DFT results

[rev-vdW-DF2] MoW3S8 in Imm2 (remark: doubtful): conduction-band effective mass = 0.58 mₑ